We ran PBEsol on a (110)-oriented surface of fct PtFe (film 3.8 angstroms in thickness) and found that its mean density of states in a window of roughly ±0.2 eV centred on EF is 0.976 states/eV per atom, its spin polarisation in the vicinity of the Fermi level is -56.95 % and its highest spin magnetic moment among all atomic sites is 3.025 μB.